Simulation summary

At the r2SCAN level, AuSbO₂ [R-3m] (remark: doubtful: it includes the strain energy of another functional's geometry) shows a ΔEf of -0.56 eV per atom.